DFT results

According to DFT (PBE), the (100) surface of BiSi2NbO8 in I-4m2 (10.2 Å film) (remark: doubtful: it includes the strain energy of another functional's geometry) has a surface energy of 0.35 J/m².